When Al4S3Se3 (space group P2/m, monoclinic) (+0.75% uniaxial strain along [100]) is calculated with PBE+D3(BJ) (remark: doubtful), the hole effective mass (harmonic mean over directions) is 0.565 m_0.

We ran PBE+D3(BJ) on InGa7Se7S (space group P3m1, trigonal) (+0.75% shear strain between [1-100] and [0001]) and found that its hole effective mass (harmonic mean over directions) is 0.236 m_0, its energy difference ΔE with respect to the unstrained lattice is 0.037 meV per atom and its τ_shear is 0.073 GPa.

When sulvanite-type Cu3TaSe4 (+2.4% uniaxial strain along [111], other dimensions held) is calculated with r²SCAN+D3(BJ), the hole effective mass (harmonic mean over directions) is 0.663 m_0, the energy difference ΔE with respect to the unstrained lattice is 2.672 meV per atom and the tension-positive uniaxial stress is 1.585 GPa.

We ran DFT-PBE on LaYAl2O6 (space group Imm2, orthorhombic) (remark: doubtful) and found that its hole effective mass (harmonic mean over directions) is 1.024 m_0.

We ran DFT-PBE on AlInO3 (space group R3c, rhombohedral) and found that its hole effective mass (harmonic mean over directions) is 2.684 m_0.

When a 2D sheet of GeBi2Te4 (+1% uniaxial strain along a shortest lattice vector) is calculated with DFT-PBE (remark: doubtful: the gap is so narrow that the bands may be inverted), the hole effective mass (harmonic mean over directions) is 0.563 m_0.

We ran SCAN on a 2D sheet of Bi2Te2Se (+1.6% biaxial strain in its plane) and found that its hole effective mass (harmonic mean over directions) is 0.542 m_0.

When a 2D sheet of BaBi2Te4 is calculated with GLLB-SC, the hole effective mass (harmonic mean over directions) is 0.907 m_0.

When Cd3Be3SSe5 (space group P3m1, trigonal) (-4.5% biaxial strain in the (0001) plane) is calculated with PBEsol+D3, the hole effective mass (harmonic mean over directions) is 0.288 m_0.

When RbNaPb2I6 (space group P4/mmm, tetragonal) is calculated with revPBE+D3(BJ), the hole effective mass (harmonic mean over directions) is 0.102 m_0.

When GeBi2Sb2I2 (space group R-3m, rhombohedral) (-1.6% biaxial strain in the (0001) plane) is calculated with rev-vdW-DF2 (remark: doubtful: the gap is so narrow that the bands may be inverted), the hole effective mass (harmonic mean over directions) is 0.058 m_0.

When CdMnTe2 (space group Cm, monoclinic) (+1.5% uniaxial strain along [100]) is calculated with DFT-PBE (remark: doubtful), the hole effective mass (harmonic mean over directions) is 0.312 m_0.

When SrAl2ZrO6 (space group I-42m) is calculated with DFT-PBEsol, the hole effective mass (harmonic mean over directions) is 0.983 m_0.

We ran DFT-r2SCAN on MgCdZnO3 (space group P3m1, trigonal) (-1% biaxial strain in the (11-20) plane) (remark: doubtful) and found that its hole effective mass (harmonic mean over directions) is 1.106 m_0.

We ran non-SCC DFTB+LJ (tight binding) on a 2D sheet of MoS2 and found that its hole effective mass (harmonic mean over directions) is 0.695 m_0.

We ran DFT (LDA) on Mg2CaHgO4 (space group R3m, rhombohedral) and found that its hole effective mass (harmonic mean over directions) is 1.321 m_0.